[r²SCAN+SOC] InAl3Ru2Ag (Amm2, #38): near-Fermi-level density of states (DOS, window half-width ≈ 0.4 eV) = 0.369 states/eV per atom
[LDA] ZrHfN2 (C2/m, #12): near-Fermi-level density of states (DOS, window half-width ≈ 0.4 eV) = 0.298 states/eV per atom
[PBEsol] AuSeO3 (P21/m, #11): near-Fermi-level density of states (DOS, window half-width ≈ 0.4 eV) = 0.366 states/eV per atom
[r²SCAN+rVV10] Sn2AuPd3Sb6 (R-3, #148): near-Fermi-level density of states (DOS, window half-width ≈ 0.4 eV) = 0.433 states/eV per atom
[WC] YSr2O3 (P-3m1, #164), P-3m1-ordered, unlike-pair fraction 17%: near-Fermi-level density of states (DOS, window half-width ≈ 0.4 eV) = 0.196 states/eV per atom
[optPBE-vdW] SnSeTe (P1, #1): near-Fermi-level density of states (DOS, window half-width ≈ 0.4 eV) = 0.509 states/eV per atom
[optB88-vdW] Hf5VC6 (C2/m): near-Fermi-level density of states (DOS, window half-width ≈ 0.4 eV) = 0.279 states/eV per atom
[PBEsol] Ag2GeSSe2 (Cmc21): near-Fermi-level density of states (DOS, window half-width ≈ 0.4 eV) = 0.112 states/eV per atom
[WC] FeAu (R-3m), no spin: near-Fermi-level density of states (DOS, window half-width ≈ 0.4 eV) = 2.056 states/eV per atom
[HISS] Sn3Np (P4/mmm, #123), (100) in-plane biaxial strain of +1.5%, no out-of-plane cell relaxation: near-Fermi-level density of states (DOS, window half-width ≈ 0.4 eV) = 0.396 states/eV per atom, highest spin moment of any atom = 3.892 μB; vs experiment: unstrained Sn3Np (AuCu3 type, Pm-3m): ordered moment 0.3 μB (for Np, Mössbauer resonance)
[HSE06] Ni3Pt3GeSi5 (P4mm, #99): near-Fermi-level density of states (DOS, window half-width ≈ 0.4 eV) = 0.219 states/eV per atom
[optPBE-vdW] Zr3PO (R-3, #148), R-3-ordered, unlike-pair fraction 25%: near-Fermi-level density of states (DOS, window half-width ≈ 0.4 eV) = 0.474 states/eV per atom
[PBEsol] Ti8C2N3 (C2/m), +1.5% biaxial strain in the (001) plane, other dimensions held: near-Fermi-level density of states (DOS, window half-width ≈ 0.4 eV) = 0.520 states/eV per atom, elastic strain energy = 7.443 meV/atom, average in-plane stress (tensile positive) = 6.702 GPa
[rev-vdW-DF2] Ge3Bi2Te6 (R3m, #160), ε_[11-20] = -0.75%, uniaxial: near-Fermi-level density of states (DOS, window half-width ≈ 0.4 eV) = 0.231 states/eV per atom
[PBEsol] AuPt3As8 (R-3, #148): near-Fermi-level density of states (DOS, window half-width ≈ 0.4 eV) = 0.310 states/eV per atom
[PBEsol] PbV12As3 (Fm-3, #202), cell parameters taken from V12GeAs3: near-Fermi-level density of states (DOS, window half-width ≈ 0.4 eV) = 0.857 states/eV per atom